Calculated properties

In the lab, W2N (face-centred cubic, Fm-3m) shows a formation enthalpy of -17.2 kcal/mol. tetragonal ditungsten nitride [I41/amd] was studied in RPBE on r2SCAN geometries, where its formation enthalpy equals 0.06 eV/atom.

In the lab, Nb2C (phase not stated) shows a formation enthalpy of -45.4 kcal/mol (298 K). Within RPBE//rev-vdW-DF2, α-diniobium carbide [Pnma] (remark: not checked against measurements) is found to have a formation enthalpy of -0.51 eV/atom.

V6C5 [P3112] was studied in RPBE//rev-vdW-DF2 (remark: not checked against measurements), where its formation enthalpy equals -0.55 eV/atom.

Experiment gives Ti3Al (P63/mmc) a formation enthalpy of -101.2 kJ/mol (from fcc Al and alpha-Ti). Within rev-vdW-DF2, D019 trititanium aluminide is found to have a formation enthalpy of -0.28 eV/atom.